{"formula": "trigonal ordered Ga0.5Al0.5N", "sg": "No. 156", "case": "biaxially strained by +2% in the (0001) plane", "xc": "PBE+D3", "computed band gap [eV]": 2.55}
{"formula": "trigonal GeSb4Te7", "case": "biaxially strained by +1% in the (0001) plane", "xc": "rVV10", "remark": "doubtful: the gap is so narrow that the bands may be crossed or inverted", "computed band gap [eV]": 0.11, "measured": "GeSb4Te7 (amorphous): optical gap 0.5 eV (film, optical transmission)"}
{"formula": "tetragonal Ce3HfO8", "sg": "No. 123", "case": "under an applied pressure of 3 GPa", "xc": "PBE", "computed band gap [eV]": 1.86}
{"formula": "cubic CsO4Cl", "sg": "F-43m", "case": "-1% uniaxial strain along [110]", "xc": "HSE06@PBE", "computed band gap [eV]": 7.21}
{"formula": "rock salt CrN", "case": "-1% strain applied along the [111] axis", "xc": "r²SCAN", "remark": "not the ground state", "computed band gap [eV]": 0.00}
{"formula": "monoclinic GeO7Sc2Si", "sg": "No. 12", "case": "ordered C2/m structure with 0% unlike-atom pairs", "xc": "PBE0", "computed band gap [eV]": 7.15}
{"formula": "hexagonal ordered Mg0.25Cd0.75", "sg": "No. 187", "xc": "RPBE", "computed band gap [eV]": 0.00, "measured": "Mg0.25Cd0.75 (DO_19, P63/mmc): band gap 0 eV (a metal, no gap)"}
{"formula": "Mo2SSe2Te", "sg": "P21/m", "xc": "PBE+D3(BJ)", "computed band gap [eV]": 0.77}